A surface Mg atom (bonded to 5 O, and to O of the adsorbate; 0.1 Å above the adsorbate-free surface's top heavy atom; one of 2 alike) beside intact adsorbed MoO2Cl2 on bare, unpassivated (100) MgO (adsorbed at an areal density of 0.71/nm²) was studied in r2SCAN ΔSCF on r2SCAN+rVV10 geometries (remark: its lab check passed, but had no case like this; its calibration, in a metal, may not carry over; a bond of the surface opens), where its core-level Mg 2p3/2 binding energy (from the vacuum level of the adsorbate-free surface, calibrated to one measured line) equals 53.84 eV.